Calculated properties

When a surface Hf atom (bonded to 3 O and 3 F, and to S of the adsorbate; 2.7 Å below the adsorbate-free surface's top heavy atom) beside intact adsorbed H2S on F/a-HfO2 at 6.7 F atoms nm⁻² (coverage 0.84 per nm²) is calculated with r2SCAN+rVV10 (remark: one small patch, and a learned potential made the glass; the surface is metastable, as it has a lower form), the shortest Hf–O bond length is 1.96 Å, the d_max(Hf–O) is 2.03 Å, the shortest Hf–F bond length is 2.21 Å, the d_max(Hf–F) is 2.27 Å and the bond length between surface Hf and adsorbate S is 2.80 Å.